Simulation summary

wurtzite ZnO (space group P63mc), Ag on Zn's site next to Al on Zn's site, charge 0, atom: Al with 4 O at 1.74 to 1.80 Å, part of the defect; DFT (r2SCAN); ground-state q$_{Bader}$(Al) 2.47 e
the reaction cyclo[C(CHC)CH(O)CHCCH]* → CHCCHCH(O)CCHC* on Rh(100); harmonic transition-state theory on r2SCAN+rVV10//rev-vdW-DF2 (remark: the same calculation in rev-vdW-DF2 missed its lab check on barriers); log10(k$_f$/s⁻¹) at 200 °C 4.3; log10(k$_f$/s⁻¹) at 300 °C 5.9; log10(k$_f$/s⁻¹) at 400 °C 7.0; log10 of the reverse rate constant in s⁻¹ at 300 °C 1.5
a single Pt adatom on Co(0001) under 1.5% of biaxial tension; r2SCAN+rVV10 (remark: not checked against measurements); hopping diffusion barrier E$_{hop}$ along the lowest-barrier direction 0.095 eV
reaction H2* → 2 H* on Ru(10-15) precovered with 1.2 cymene per nm², 1.69 nm² cell, cymene: p-cymene; harmonic transition-state theory on rev-vdW-DF2 (remark: this method missed its lab check on clean surfaces' barriers); common logarithm of the rate constant of the back reaction in s⁻¹ per site, at 300 °C and unit coverages 4.0; log10 of the reactive uptake coefficient at 300 °C, excluding site blocking by the layer 0.0